## In3Al3PAs5 [P3m1], neutral V_In center (site 1 of 3), cell size N_atoms = 36
hybrid DFT (HSE06) results
remark: doubtful: the moment doesn't fit the electron count, so bands are partly filled on this k-mesh
theoretical widest gap near the Fermi level: 0.608 eV
theoretical gap between filled and empty levels: 0.000 eV
net spin moment of the cell: 2 μB
largest spin moment on one atom: 0.359 μB

## Nb2SiC(110) slab [P4/mmm], film 9.7 angstroms in thickness
optB88-vdW results
work function: 4.85 eV